Calculated properties

* MgZnO2 (Pmc21) with 6.25% of the Zn sites occupied by Ge (1.3×10²¹ cm⁻³), ordered alloy, periodic array of neutral dopants, at the undoped r2SCAN lattice, site symmetry m: DFT (r2SCAN) (remark: not checked against measurements; another form is close in energy, and other methods may prefer it) mean nearest-neighbour distance of germanium 2.158 Å, d_min(Ge–NN) 1.932 Å, longest first-neighbour distance around the germanium atom 2.807 Å, off-site displacement of the germanium atom 0.07 Å, average nearest-neighbor distance of the replaced atom in the undoped crystal 1.982 Å, average relative change in lattice parameter for an unconstrained cell 0.223 %
* Ge-doped InAlP2 (P-4m2, 3.12% of Al sites substituted, 3.4×10²⁰ cm⁻³), ordered alloy, periodic array of neutral dopants, at the undoped r2SCAN lattice, site symmetry -42m: DFT (r2SCAN) (remark: not checked against measurements) mean nearest-neighbour distance of germanium 2.458 Å, off-site displacement of the germanium atom 0.00 Å, M_tot per dopant 0.91 μ_B, average nearest-neighbor distance of the replaced atom in the undoped crystal 2.389 Å